Calculated properties

HSE06-D3(BJ)//r2SCAN+rVV10 predicts that (cyclopentadienyl)trimethoxohafnium adsorbed on a full inhibitor layer of bis(dimethylamino)dimethylsilane (bound by SiMe2(NMe2)2 + H* → SiC4H12N* + C2H7N; 2.1 per nm²), less one molecule per cell, on amorphous SiO2 with 4.1 OH per nm² (1.45 nm² cell) (remark: not checked against measurements; one patch of a glass that a learned potential made; the reference layer relaxed to a lower form; the slab has a lower form) has a molecular E$_{ads}$, negative for exothermic adsorption of -0.95 eV.
rev-vdW-DF2//r2SCAN+rVV10 predicts that (cyclopentadienyl)tris(dimethylamido)hafnium adsorbed on a full inhibitor layer of 3-hexyne (bound by hexyne → C6H9* + ½ H2; 3.2 per nm²) on bare ruthenium(0001) (1.57 nm² cell) (remark: not checked against measurements) has a molecular E$_{ads}$, negative for exothermic adsorption of -0.73 eV.
rev-vdW-DF2//r2SCAN+rVV10 gives WF6 adsorbed on a full inhibitor layer of acetic acid (bound by AcOH + NH2* → C2H3O2* + NH3; 4.3 per nm²) on a-Si$_{3}$N$_{4}$ surface bearing 4.3 NH$_{2}$ groups and 4.3 NH groups per nm² (1.16 nm² cell) (remark: not checked against measurements; one patch of a glass that a learned potential made; the slab has a lower form) a molecular E$_{ads}$, negative for exothermic adsorption of -0.37 eV.
optB88-vdW//r2SCAN+rVV10 predicts that MoOCl4 adsorbed on amorphous Al$_{2}$O$_{3}$ with a surface F density of 7.2 nm⁻² (1.11 nm² cell) (remark: not checked against measurements; includes a rearrangement of the surface; one patch of a glass that a learned potential made; the slab has a lower form) has a molecular E$_{ads}$, negative for exothermic adsorption of -1.29 eV.
r2SCAN+rVV10 gives tetrakis(dimethylamido)molybdenum adsorbed on a full inhibitor layer of butanethiol (bound by BuSH → C4H9* + S* + ½ H2; 2.7 per nm²) on bare W(110) (1.48 nm² cell) (remark: not checked against measurements) a molecular E$_{ads}$, negative for exothermic adsorption of -0.97 eV.